Calculated properties

[rev-vdW-DF2] tellurium tetraiodide [I41/amd, tetragonal], +1.2% biaxial strain in the (001) plane: hole mass (harmonic mean over directions) = 1.579 m_e, energy relative to the unstrained cell = 0.711 meV/atom, mean in-plane stress, positive in tension = 0.248 GPa
[mBJ] Sc3Y2LaO9 [Cm, monoclinic], on the lattice of LaY2Lu3O9 (remark: doubtful): hole mass (harmonic mean over directions) = 4.726 m_e
[r2SCAN] PbFI, sheet (remark: doubtful): hole mass (harmonic mean over directions) = 0.507 m_e
[rSCAN] B5AlN4P2 [R3, rhombohedral], +0.5% biaxial strain in the (0001) plane: hole mass (harmonic mean over directions) = 0.812 m_e, energy relative to the unstrained cell = 0.867 meV/atom, mean in-plane stress, positive in tension = 3.330 GPa